Task: estimate the MACE-MPA-0 (machine-learned potential) result for Zr3ScN4 (Pm-3m).
Answer: energy of mixing from ScN and ZrN in the Fm-3m structure -26.84 meV/atom